The Vac_Mn (q = 0) defect in Mn2SCl2 (C2/m) (30-atom cell) was studied in r2SCAN+rVV10, where its mean outward shift of the defect site's first shell of neighbours equals 0.092 Å and its largest shift of a host atom equals 0.288 Å.